Simulation summary

- hexagonal LaPdNi₃B in P6/mmm, hexagonal, Co on the Ni site (CoNi), 1/18 substitution: HSE06 substitution energy 0.8 eV
- hexagonal Hf₆Zr₂Mn in P-62m, hexagonal, Ti on the Zr site (TiZr), 1/6 substitution: MACE-MPA-0 (machine-learned potential) substitution energy -0.1 eV